- hexagonal W3MoSe8 (space group P-6m2), +3% uniaxial deformation along [11-20]: r²SCAN+rVV10 calculated smallest direct gap 1.231 eV